{"compound": "YScH2Br4", "space_group": "Pm", "method": "HSE06", "calculated smallest direct band-gap energy Eg,dir [eV]": 3.96}